Computed values

amorphous SiO₂ with a surface OH density of 4.1 nm⁻², intact adsorbed HfI4, areal coverage of 0.69 per square nanometer by r²SCAN on r²SCAN+rVV10 geometries (remark: one small patch, and a learned potential made the glass; the surface is metastable, as it has a lower form) => change in the vacuum energy level from the adsorbate-free to the adsorbate-covered surface 0.73 eV
adsorbate-free Si(100) with buckled Si-Si dimers in a p(2×2) arrangement, reacted SiBr4 (split into Br3Si (on Si) and Br (on Si)), areal coverage of 0.85 per square nanometer by r²SCAN on r²SCAN+rVV10 geometries (remark: other products may be lower) => change in the vacuum energy level from the adsorbate-free to the adsorbate-covered surface 0.13 eV
amorphous Al₂O₃ with a surface OH density of 7.2 nm⁻², reacted SiH2 (turned into H3OSi (with OH from the slab, on Al)), areal coverage of 0.90 per square nanometer by r²SCAN on r²SCAN+rVV10 geometries (remark: one small patch, and a learned potential made the glass; the surface is metastable, as it has a lower form; other products may be lower) => change in the vacuum energy level from the adsorbate-free to the adsorbate-covered surface -0.17 eV